Computed values

Interstitial Al in diamond cubic Si (Fd-3m) (charge +2, 1 unpaired electron) was studied in HSE, where its direction-independent on-site spring constant k of aluminum equals 7.5 eV/Å².